First-principles data

Compound, System, Functional, Remark, Result
"β-Si3N4(0001), surface coverage 6.0 NH2 nm⁻² and 6.0 NH nm⁻²", "reaction N-H* + Hf(MeCp)2Me(OMe) → N-Hf(MeCp)2(OMe)* + CH4 (first ligand exchange), lateral cell area of 1.50 nm²", transition-state theory on r2SCAN+rVV10, this method missed its lab check on barriers, "log10 k (s⁻¹) for barrier crossing from the adsorbed state, 100 °C -7.1; log10 k (s⁻¹) for barrier crossing from the adsorbed state, 200 °C -3.0; log10 k (s⁻¹) for barrier crossing from the adsorbed state, 300 °C -0.3; log10 k (s⁻¹) for barrier crossing from the adsorbed state, 400 °C 1.6"
amorphous SiO2 surface with an OH density of 4.1 nm⁻², "reaction O-H* + O-GaEt2* → (O)2GaEt* + C2H6 (later ligand exchange; following O-H* + GaEt3 → O-GaEt2* + C2H6; the grafted Ga is bonded to one O and one OH of the surface), lateral cell area of 1.45 nm²", transition-state theory on ωB97M-V//r2SCAN+rVV10 with a CCSD(T) cluster correction, r2SCAN+rVV10 missed its lab check on barriers; one patch of a glass that a learned potential made, "log10 of the rate coefficient for crossing the barrier, in s⁻¹, at 100 °C -2.7; log10 of the rate coefficient for crossing the barrier, in s⁻¹, at 200 °C 0.5; log10 of the rate coefficient for crossing the barrier, in s⁻¹, at 300 °C 2.6; log10 of the rate coefficient for crossing the barrier, in s⁻¹, at 400 °C 4.0"
"clean strained Si(001)-(2×1), ε_∥ = −1.5%", "reaction Sn (second layer) + Si (top layer) → Sn (top layer) + Si (second layer) (direct exchange between the top two layers; the two bonded atoms swap places directly, with no adatom or vacancy to help), lateral cell area of 2.29 nm²", transition-state theory on RPBE//r2SCAN+rVV10, not checked against measurements; a bare dimer is flat rather than buckled in some state; a spin crossing wasn't calculated; a structure isn't fully relaxed; its electronic state is in doubt, "log10 of the rate coefficient for crossing the barrier, in s⁻¹, at 400 °C 8.3; log10 of the rate coefficient for crossing the barrier, in s⁻¹, at 600 °C 9.5; log10 of the rate coefficient for crossing the barrier, in s⁻¹, at 800 °C 10.2; log10 of the rate coefficient for crossing the barrier, in s⁻¹, at 1000 °C 10.7"
otherwise clean Ge(001) surface in its 2×1 reconstruction under +1.5% in-plane strain, "reaction SiH2* → SiH* + H* (decomposition of an adsorbed fragment; the group's H moves to a surface Ge atom that is bonded to its site) bridging neighbouring atoms of two dimers in one row (Ge and Ge), lateral cell area of 2.64 nm²", transition-state theory on rev-vdW-DF2//r2SCAN+rVV10, "r2SCAN+rVV10 missed its lab check on barriers; a state with two lone dangling bonds may have a lower, spin-polarized form", "log10 of the rate coefficient for crossing the barrier, in s⁻¹, at 300 °C 7.1; log10 of the rate coefficient for crossing the barrier, in s⁻¹, at 400 °C 8.0; log10 of the rate coefficient for crossing the barrier, in s⁻¹, at 500 °C 8.7"
Al(111) at a terrace loading of 0.9 Cl/nm², "etch step *Al + *Cl → AlCl(g) (the Al is an adatom, and takes Cl from the terrace), A = 1.10 nm² per surface cell", transition-state theory on r2SCAN+rVV10, not checked against measurements; the products lie above the transition state; the saddle may be that of another motion, log10 of the rate coefficient for barrier crossing in s⁻¹ at 25 °C 11.5; log10 of the rate coefficient for barrier crossing in s⁻¹ at 250 °C 11.9; log10 of the rate coefficient for barrier crossing in s⁻¹ at 600 °C 12.1
H-covered Si(001)-2×1, "reaction Si3H8(g) + H* → Si2H5* + SiH4(g) (exchange with a surface group; the molecule's Si atom gives one of its own H atoms to the leaving group, and takes the surface's) at a surface Ge atom next to Ge, 2.36 nm² cell", transition-state theory on HSE06-D3(BJ)//r2SCAN+rVV10, not checked against measurements, "log10 k (s⁻¹) for barrier crossing from the adsorbed state, 800 °C 4.2; log10 k (s⁻¹) for barrier crossing from the adsorbed state, 1000 °C 5.5"
clean Ru(0001), "reaction Me* → CH2* + H* (ligand's decomposition on a metal; following CH4 → Me* + H), lateral cell area of 1.01 nm²", transition-state theory on r2SCAN+rVV10, -, "log10 of the rate coefficient for crossing the barrier, in s⁻¹, at 100 °C 8.5; log10 of the rate coefficient for crossing the barrier, in s⁻¹, at 200 °C 9.4; log10 of the rate coefficient for crossing the barrier, in s⁻¹, at 300 °C 10.0; log10 of the rate coefficient for crossing the barrier, in s⁻¹, at 400 °C 10.4"
otherwise bare GaAs(110), "reaction CH3* + H* → CH4(g) (recombinative desorption) at two bonded surface atoms (Ga-CH3 and As-H), lateral cell area of 1.35 nm²", transition-state theory on rev-vdW-DF2//r2SCAN+rVV10, r2SCAN+rVV10 missed its lab check on barriers; a higher saddle may lie on the way, "log10 of the rate coefficient for crossing the barrier, in s⁻¹, at 400 °C 2.6; log10 of the rate coefficient for crossing the barrier, in s⁻¹, at 550 °C 4.5; log10 of the rate coefficient for crossing the barrier, in s⁻¹, at 700 °C 5.9"
H-terminated GaN(0001), "reaction GaCH3(g) + H* → GaH(CH3)* (insertion in a surface bond) at a surface Ga atom, θ_H = 0.75 ML, cell area 1.05 nm²", transition-state theory on r2SCAN+rVV10, not checked against measurements, "log10 k (s⁻¹) for barrier crossing from the adsorbed state, 700 °C 5.2; log10 k (s⁻¹) for barrier crossing from the adsorbed state, 900 °C 6.5; log10 k (s⁻¹) for barrier crossing from the adsorbed state, 1100 °C 7.4"
"AlN(10-10) with NH2 on every surface Al and H on every surface N, one per atom", "reaction N-H* + N-AlMe2* → (N)2AlMe* + CH4 (later ligand exchange; following N-H* + AlMe3 → N-AlMe2* + CH4; the grafted Al is bonded to one N and one NH2 of the surface), lateral cell area of 0.93 nm²", transition-state theory on RPBE//r2SCAN+rVV10, r2SCAN+rVV10 missed its lab check on barriers; a higher saddle may lie on the way; a lower path may exist, "log10 of the rate coefficient for crossing the barrier, in s⁻¹, at 100 °C -5.8; log10 of the rate coefficient for crossing the barrier, in s⁻¹, at 200 °C -1.9; log10 of the rate coefficient for crossing the barrier, in s⁻¹, at 300 °C 0.7; log10 of the rate coefficient for crossing the barrier, in s⁻¹, at 400 °C 2.6"
otherwise H-terminated Si(001)-(2×1) with rebonded SB steps, "reaction SiH2Cl* + H* → SiH2* + HCl(g) (elimination from an adsorbed fragment; the group's Cl leaves with the other site's H, and its Si atom bonds to that site) at two neighbouring rebonded atoms at a step's foot (Si-SiH2Cl and Si-H), lateral cell area of 4.73 nm²", transition-state theory on HSE06-D3(BJ)//r2SCAN+rVV10, not checked against measurements, "log10 of the rate coefficient for crossing the barrier, in s⁻¹, at 400 °C -7.8; log10 of the rate coefficient for crossing the barrier, in s⁻¹, at 600 °C -3.0; log10 of the rate coefficient for crossing the barrier, in s⁻¹, at 800 °C 0.0; log10 of the rate coefficient for crossing the barrier, in s⁻¹, at 1000 °C 2.1"
clean InN(11-20), "reaction Be (adatom) + In (top layer) → Be (top layer) + In (adatom) (an adatom's exchange into the top layer), 1.40 nm² cell", transition-state theory on RPBE//r2SCAN+rVV10, not checked against measurements, "log10 of the rate coefficient for crossing the barrier, in s⁻¹, at 400 °C 9.6; log10 of the rate coefficient for crossing the barrier, in s⁻¹, at 550 °C 10.2; log10 of the rate coefficient for crossing the barrier, in s⁻¹, at 700 °C 10.6"
"hydroxylated HfO2 (monoclinic) (-111), 2.3 terminal + 2.3 bridging OH/nm^2", "reaction O-H* + O-Hf(C5H5)(NMe2)2* → (O)2Hf(C5H5)(NMe2)* + HNMe2 (later ligand exchange; following O-H* + HfCp(NMe2)3 → O-Hf(C5H5)(NMe2)2* + HNMe2; the grafted Hf is bonded to two O of the surface), lateral cell area of 1.31 nm²", transition-state theory on r2SCAN+rVV10, this method missed its lab check on barriers; a higher saddle may lie on the way, "log10 of the rate coefficient for crossing the barrier, in s⁻¹, at 100 °C 2.9; log10 of the rate coefficient for crossing the barrier, in s⁻¹, at 200 °C 5.1; log10 of the rate coefficient for crossing the barrier, in s⁻¹, at 300 °C 6.6; log10 of the rate coefficient for crossing the barrier, in s⁻¹, at 400 °C 7.7"
"clean Si0.75Ge0.25(001)-(2×1), coherently strained to the Si lattice constant (−1.0%)", "reaction SiH2Cl2(g) → SiHCl2* + H* (dissociative adsorption) at the two atoms of one dimer (bare Ge and bare Ge), lateral cell area of 2.36 nm²", transition-state theory on HSE06-D3(BJ)//r2SCAN+rVV10, r2SCAN+rVV10 missed its lab check on barriers; one random arrangement of the alloy, "log10 k (s⁻¹) for barrier crossing from the adsorbed state, 800 °C 9.0; log10 k (s⁻¹) for barrier crossing from the adsorbed state, 1000 °C 9.5"
"fluorinated alpha-Al2O3(0001), 10.2 F/nm²", "ligand transfer F* + Hacac → acac* + HF, which hands acac to a top Al atom (originally bonded to 2 O and 2 F), A = 1.37 nm² per surface cell", transition-state theory on HSE06-D3(BJ)//r2SCAN+rVV10, r2SCAN+rVV10 missed its lab check on barriers; the starting site has a lower form, "log10 k (k in s⁻¹) at 150 °C, starting from the adsorbed state 4.4; log10 k (k in s⁻¹) at 250 °C, starting from the adsorbed state 5.9; log10 k (k in s⁻¹) at 350 °C, starting from the adsorbed state 7.0"
Mo(110) at a terrace loading of 8.0 O/nm², "etch step *MoO2 + *O → MoO3(g) (the Mo is an adatom, and takes O from the terrace), A = 1.12 nm² per surface cell", transition-state theory on r2SCAN+rVV10, not checked against measurements; a higher saddle may lie on the way; the products lie above the transition state; the saddle may be that of another motion, log10 of the rate coefficient for barrier crossing in s⁻¹ at 25 °C 2.6; log10 of the rate coefficient for barrier crossing in s⁻¹ at 250 °C 6.9; log10 of the rate coefficient for barrier crossing in s⁻¹ at 600 °C 9.2
(100)-oriented NiO with a clean surface, "etch step *OH + *OH → *O + H2O(g) (H2O forming from OH and a neighbouring OH; once the site has reacted with 2 HCl), A = 1.38 nm² per surface cell", transition-state theory on RPBE//r2SCAN+rVV10, not checked against measurements; no Hubbard U; the initial surface may have a lower form, log10 of the rate coefficient for barrier crossing in s⁻¹ at 25 °C 0.3; log10 of the rate coefficient for barrier crossing in s⁻¹ at 250 °C 5.8; log10 of the rate coefficient for barrier crossing in s⁻¹ at 600 °C 8.8
clean InP(110) surface, "reaction Mg(C5H5)2(g) → MgC5H5* + C5H5* (dissociative adsorption; MgC5H5 goes to the In atom and C5H5 to the P atom) at two top atoms that surface each other across a trough (bare In and bare P), lateral cell area of 1.47 nm²", transition-state theory on r2SCAN+rVV10, this method missed its lab check on barriers; a lower path may exist, "log₁₀ of the first-order rate constant for crossing the barrier from an intermediate, in s⁻¹, at 400 °C 2.3; log₁₀ of the first-order rate constant for crossing the barrier from an intermediate, in s⁻¹, at 550 °C 4.0; log₁₀ of the first-order rate constant for crossing the barrier from an intermediate, in s⁻¹, at 700 °C 5.2"
clean GaN(11-20), "reaction In (adatom) + Ga (top layer) → In (top layer) + Ga (adatom) (an adatom's exchange into the top layer), 1.14 nm² cell", transition-state theory on HSE06-D3(BJ)//r2SCAN+rVV10, not checked against measurements; its electronic state is in doubt, "log10 of the rate coefficient for crossing the barrier, in s⁻¹, at 700 °C 0.9; log10 of the rate coefficient for crossing the barrier, in s⁻¹, at 900 °C 2.9; log10 of the rate coefficient for crossing the barrier, in s⁻¹, at 1100 °C 4.4"
TiN(100) surface without adsorbates, "reaction ZrCl4 → ZrCl3* + Cl* (dissociative adsorption), lateral cell area of 1.16 nm²", transition-state theory on rev-vdW-DF2//r2SCAN+rVV10, r2SCAN+rVV10 missed its lab check on barriers, "log10 k (s⁻¹) for barrier crossing from the adsorbed state, 100 °C -5.8; log10 k (s⁻¹) for barrier crossing from the adsorbed state, 200 °C -1.8; log10 k (s⁻¹) for barrier crossing from the adsorbed state, 300 °C 0.9; log10 k (s⁻¹) for barrier crossing from the adsorbed state, 400 °C 2.7"
amorphous InGaZnO4 surface with an OH density of 6.9 nm⁻², "reaction O-H* + O-SiH2Cl* → (O)2SiH2* + HCl (later ligand exchange; following O-H* + SiH2Cl2 → O-SiH2Cl* + HCl; the grafted Si is bonded to one O of the surface), lateral cell area of 1.16 nm²", transition-state theory on HSE06-D3(BJ)//r2SCAN+rVV10, r2SCAN+rVV10 missed its lab check on barriers; may be largely strain; one patch of a glass that a learned potential made, "log10 of the rate coefficient for crossing the barrier, in s⁻¹, at 100 °C 2.3; log10 of the rate coefficient for crossing the barrier, in s⁻¹, at 200 °C 4.2; log10 of the rate coefficient for crossing the barrier, in s⁻¹, at 300 °C 5.3; log10 of the rate coefficient for crossing the barrier, in s⁻¹, at 400 °C 6.2"
hydroxylated wurtzite ZnO(0001) with 5.6×10¹⁴ cm⁻² bridging OH groups, "reaction O-ZnEt* + O3 → O-Zn(CH2CH2-OOOH)* (oxidant's insertion; following O-H* + ZnEt2 → O-ZnEt* + C2H6; the grafted Zn is bonded to one O and one OH of the surface), lateral cell area of 1.08 nm²", transition-state theory on RPBE//r2SCAN+rVV10, not checked against measurements; a higher saddle may lie on the way; a spin crossing wasn't calculated; an electron probably moves on adsorption; its electronic state is in doubt; one determinant describes ozone poorly; the polar slab has an unscreened field; the surface has already gained unpaired spins, "log10 k (s⁻¹) for barrier crossing from the adsorbed state, 100 °C 6.4; log10 k (s⁻¹) for barrier crossing from the adsorbed state, 200 °C 7.8; log10 k (s⁻¹) for barrier crossing from the adsorbed state, 300 °C 8.8; log10 k (s⁻¹) for barrier crossing from the adsorbed state, 400 °C 9.4"
"hydroxylated (111) surface of bixbyite-type In2O3, bearing 3.4 bridging OH groups per square nanometre", "reaction O-H* + ZnCl2 → O-ZnCl* + HCl (first ligand exchange), lateral cell area of 1.78 nm²", transition-state theory on HSE06-D3(BJ)//r2SCAN+rVV10, r2SCAN+rVV10 missed its lab check on barriers; the products lie above the transition state, "log10 k (s⁻¹) for barrier crossing from the adsorbed state, 100 °C -16.0; log10 k (s⁻¹) for barrier crossing from the adsorbed state, 200 °C -9.6; log10 k (s⁻¹) for barrier crossing from the adsorbed state, 300 °C -5.5; log10 k (s⁻¹) for barrier crossing from the adsorbed state, 400 °C -2.6"
otherwise clean Si(001)-2×1 with one Ga atom substituted at the nearest equivalent top-layer site that is not bonded to the site, "reaction H* + H* → H2(g) (recombinative desorption) at the two atoms of one dimer (Si-H and Si-H), lateral cell area of 2.36 nm²", transition-state theory on RPBE//r2SCAN+rVV10, r2SCAN+rVV10 missed its lab check on barriers, "log10 of the rate coefficient for crossing the barrier, in s⁻¹, at 400 °C -4.1; log10 of the rate coefficient for crossing the barrier, in s⁻¹, at 600 °C -0.1; log10 of the rate coefficient for crossing the barrier, in s⁻¹, at 800 °C 2.5; log10 of the rate coefficient for crossing the barrier, in s⁻¹, at 1000 °C 4.2"